First-principles data

the aqueous cleavage of the Si-O bond of Si(CH3)2-O in the ring Si(CH3)2O(SiH2O)2 (a cluster model of a low-k organosilicate) by OH⁻, 3 further explicit waters, etchant at 1 mol/L, associative path / B3LYP-D4/C-PCM (remark: this method missed its lab check) / Gibbs free energy rise ΔG (25 °C, between the two barrier-defining points of ωB97M-V) 63.4 kJ/mol
amorphous SiO₂ surface bearing 4.1 OH groups per nm², reaction O-H* + TiCl4 → O-TiCl3* + HCl at a full inhibitor layer of acetic acid (bound by AcOH + OH* → C2H3O2* + H2O; 3.4 per nm²), less one molecule per cell,, 1.45 nm² cell, gas at 10 Pa / transition-state theory on ωB97M-V//r²SCAN+rVV10 (remark: not checked against measurements; one patch of a glass that a learned potential made; the slab has a lower form; with estimated vibrations) / Arrhenius activation energy referenced to the adsorbed state at 250 °C 1.04 eV / log10 of the surface reaction rate constant relative to the adsorbed state, k in s⁻¹, T = 250 °C 3.0 / log10 of the rate constant of the reverse reaction in s⁻¹ at 250 °C 5.3 / −kB d ln k_des/d(1/T) of the gaseous product at 250 °C 0.37 eV / log10 of the rate coefficient for desorption of the gaseous product in s⁻¹ at 250 °C 11.6 / log10 of the reactive sticking coefficient at 250 °C -5.3
free pair of neutral fluorine and yttrium atoms, lowest electronic state found, head-on collision, by centre-of-mass energy / scalar-relativistic LDA (remark: not checked against measurements) / distance of closest approach r0 at E = 1 eV 1.362 Å / distance of closest approach r0 at E = 3 eV 1.326 Å / distance of closest approach r0 at E = 10 eV 1.231 Å / distance of closest approach r0 at E = 30 eV 1.073 Å / distance of closest approach r0 at E = 100 eV 0.856 Å / distance of closest approach r0 at E = 300 eV 0.659 Å
elementary step N₂* → 2N* on Rh(111) in the presence of 4.0 NH* per nm², 1.01 nm² cell / harmonic transition-state theory on r²SCAN+rVV10//rev-vdW-DF2 (remark: the same calculation in rev-vdW-DF2 missed its lab check on clean surfaces' barriers; the slab's lower magnetic state isn't used) / log10(kf/s⁻¹) at 200 °C -13.2 / log10(kf/s⁻¹) at 300 °C -8.8 / log10(kf/s⁻¹) at 400 °C -5.7 / log10 kb (s⁻¹ per site, unit coverages) at 300 °C -10.2 / common logarithm of the reaction probability per surface collision from the gas phase at 300 °C, layer blocking not included -18.5
amorphous InGaZnO4 with 6.9 OH per nm², Hf atom (in Cl3Hf; bonded to 3 Cl, and to 2 O of the surface) of the adsorbed product of the step O-H* + HfCl4 → O-HfCl3* + HCl, coverage 0.86 per nm² / r²SCAN+rVV10 (remark: one small patch, and a learned potential made the glass; the surface is metastable, as it has a lower form; the product may have lower forms) / min. Hf-Cl bond distance 2.37 Å / maximum bond distance r_max(Hf–Cl) 2.54 Å / length of the shortest bond from hafnium to surface oxygen 1.86 Å / longest adsorbate–surface Hf–O bond 2.13 Å / vertical position with respect to the top non-H surface atom prior to adsorption 0.7 Å
4H-SiC, point defect Cl_C, in its lowest form at each charge / HSE06 hybrid DFT (remark: the spin is unsure; not checked against measurements) / relaxation volume for q = +1, EF at the VBM 11.7 Å³ / ΔV_rel (q = +1, EF = EC) 12.1 Å³ / sensitivity of the defect formation energy to biaxial tensile strain in the (001) plane, charge state +1, electron chemical potential at the VBM -371 meV/% / dE_f/dε for uniaxial stress ∥ [100] (ε > 0 in tension, q = +1, EF = E_VBM, min. over orientations) -160 meV/% / maximum strain derivative of the defect formation energy over orientations, uniaxial tension along [100], charge state +1, Fermi level at the VBM -120 meV/%
B-Ta2O5 (C2/c), Rh on Ta's site / r²SCAN with HSE06 band edges (remark: a charge may not be stable; the carriers may be the host's own) / q_max (stable charge states) 4 e
reaction [Sn(OH)₄(H₂O)₂] + Cl⁻ + H⁺ ⇌ [SnCl(OH)₃(H₂O)₂] + H₂O in aqueous solution / ωB97M-V/C-PCM//B3LYP-D4 with no outer waters and a literature proton hydration energy (remark: not checked against measurements, and ωB97M-V/SMD's mean absolute error on binding constants is 8.1 log units) / logarithmic equilibrium constant log K at 25 °C 6.3
CH₃CHCCCH₂* → CH₃CCCCH₂* + H* on Ru/Si-terminated RuSi(110) with the CsCl structure / optB88-vdW//rev-vdW-DF2 (remark: the same calculation in rev-vdW-DF2 missed its lab check) / Ea from the adsorbed reactant 1.20 eV / saddle-point energy with respect to the gaseous reactant -1.16 eV
V_O in a-In-Ga-Zn-O (In:Ga:Zn = 3:1:2), 168-atom sample no. 7, Fermi level at the conduction band minimum, against ½O2 / r2SCAN meta-GGA (remark: a learned potential made the glass; not checked against measurements) / ΔEf(min) + ΔEm(long-range) for charge state +2 2.97 eV
polar orthorhombic (Pca21) ZrO2 with La on 12.5% of the cation sites and F on 6.25% of the anion sites, stress-free, one quasi-random Zr28La4O60F4 cell, single domain, axis 1 the long one and 3 along the polarization as counted from fluorite / r²SCAN+rVV10 (remark: not checked against measurements) / stiffness tensor element c44 78 GPa / stiffness tensor element c55 73 GPa / stiffness tensor element c66 96 GPa
a 5-layer stack of MoS2 in AbA CaC BcB AbA BaB stacking, sites lettered from the bottom, anions in capitals / rev-vdW-DF2 (remark: not checked against measurements) / difference in mean electrostatic potential at the atomic sites (layer 2 minus layer 1, counted from the bottom) 71.4 mV / difference in mean electrostatic potential at the atomic sites (layer 3 minus layer 2, counted from the bottom) 63.2 mV / difference in mean electrostatic potential at the atomic sites (layer 4 minus layer 3, counted from the bottom) 61.5 mV / difference in mean electrostatic potential at the atomic sites (layer 5 minus layer 4, counted from the bottom) -9.0 mV